First-principles data

[r²SCAN] SrCdSn (P63mc): shear modulus = 29.6 GPa, Young's modulus (Y) = 72 GPa
[r²SCAN+rVV10] KBiPd2O4 (P4/mmm): shear modulus = 54 GPa, Young's modulus (Y) = 137 GPa
[r²SCAN] V5NiGa2 (P-4m2): shear modulus = 87 GPa, Young's modulus (Y) = 226 GPa
[r²SCAN] Eu6PbSnO2 (P4/mmm): shear modulus = 39.7 GPa, Young's modulus (Y) = 96 GPa
[r²SCAN] A15 Ti3Ir, spin-unpolarized: shear modulus = 3.7 GPa, Young's modulus (Y) = 10.9 GPa
[r²SCAN] LiYO2 (R-3m): shear modulus = 38 GPa, Young's modulus (Y) = 100 GPa
[PBE] BaNi2Ru2B4 (P-4): shear modulus = 83 GPa, Young's modulus (Y) = 215 GPa
[PBE] Na4LiIBr4 (Cmc21): shear modulus = 7.3 GPa, Young's modulus (Y) = 19 GPa
[PBE] Li6NH3 (C2/c): shear modulus = 15 GPa, Young's modulus (Y) = 36 GPa
[r²SCAN] CdFeO3 (R-3): shear modulus = 43 GPa, Young's modulus (Y) = 119 GPa
[PBE] CrCoB2 (Pmc21): shear modulus = 168 GPa, Young's modulus (Y) = 419 GPa
[r²SCAN] CeCl2F (C2/c): shear modulus = 20 GPa, Young's modulus (Y) = 53 GPa